DFT results

crystal & space group & functional & magnetic moment [μB/atom] \\
\hline
V$_2$MoRh & P4/mmm, tetragonal & DFT (r2SCAN) & 0.25 \\